Computed values

formula & symmetry & system & theory & remark & result \\
\hline
Zr4GaSnN2 & P-6m2 & neutral Zr-on-Ga antisite, 32-atom cell, from the pure elements & r²SCAN-L & doubtful: it includes the strain energy of another functional's geometry & E_form 1.58 eV \\
Ni6In2N & No. 225 & (111) surface, 13.0-Å-thick slab & r²SCAN+rVV10 & - & DOS within ~0.2 eV of E_F 0.701 states/eV per atom \\
Rh2CuAl8 & No. 12 & - & HISS & - & theoretical bandgap 0.00 eV \\
Ti2NbZn3 & P4/mmm & (110) surface, 7.9 Å film & MS0 & - & vacuum work function 3.98 eV \\
ordered Sn0.1875Ge0.75Si0.0625 & No. 156 & Al incorporated on the Sn sublattice (site 2 of 3), site fraction 1/9 & DFT-r2SCAN & - & theoretical ε(lowest unoccupied) − ε(highest occupied) 0.000 eV \\
AgMnTiS4 & No. 74 & neutral S on the Ag site, 28-atom simulation cell & PBEsol+DMFT & - & largest long-lived d-shell local moment in the paramagnetic state 3.266 μB; largest instantaneous d-shell magnetic moment 3.487 μB \\
ScGaO3 & No. 15 & (001) surface, 10.6-Å-thick slab & HISS & - & valence band maximum below the vacuum level 7.95 eV \\
Y2Sc3AlN6 & No. 5 & Cd incorporated on the Sc sublattice (site 2 of 3), site fraction 1/9 & r²SCAN+SOC & - & substitutional energy 5.81 eV \\
Ni6In2SnSb & No. 3 & - & r²SCAN+rVV10+SOC & - & DOS within ~0.4 eV of E_F 0.591 states/eV per atom \\
gamma-Ni2SiO4 & - & As incorporated on the Si sublattice, site fraction 1/8 & HLE16 & - & net spin magnetic moment per cell 31 μB; largest atomic spin magnetic moment 1.483 μB \\
Ti2MoGa2 & No. 127 & Ge incorporated on the Ga sublattice, site fraction 1/12 & TM & doubtful: it includes the strain energy of another functional's geometry & substitutional energy -0.88 eV \\
polar orthorhombic ZrO2 & - & Pt incorporated on the Zr sublattice, site fraction 1/16 & DFT-r2SCAN & - & substitutional energy 10.16 eV \\
ScZrSnC & P-6m2 & neutral Sn interstitial, 32-atom cell & DFT-r2SCAN & - & DOS within ~0.4 eV of E_F 0.338 states/eV per atom \\
FeBi2 & No. 140 & Sn incorporated on the Bi sublattice, site fraction 1/16 & DFT-PBEsol & - & substitutional energy -0.40 eV \\
SnPbGe10S2Se10 & No. 8 & - & vdW-DF-cx & - & theoretical bandgap 0.15 eV \\
Al4GeSiO10 & No. 38 & N incorporated on the O sublattice (site 4 of 6), site fraction 1/30 & TASK & - & theoretical ε(lowest unoccupied) − ε(highest occupied) 2.243 eV \\